First-principles data

GaN, Si substituting for Ga next to Fe substituting for Ga (Si$_{\mathrm{Ga}}$–Fe$_{\mathrm{Ga}}$), charge +1, spin 5/2, about C1 symmetry, nucleus: Fe with 4 N at 1.95 to 2.03 Å, part of the defect and with the most spin
functional: DFT-HSE06
remark: transition-metal guests' couplings missed their lab check; the orbital term is left out, and may be large
⁵⁷Fe hyperfine principal value of smallest magnitude: -15.0 MHz
⁵⁷Fe principal HFCC (middle of the three by magnitude): -15.1 MHz
largest-magnitude principal value of the ⁵⁷Fe hyperfine tensor: -15.4 MHz
core-electron contribution to the iron-57 contact hyperfine constant: -27.4 MHz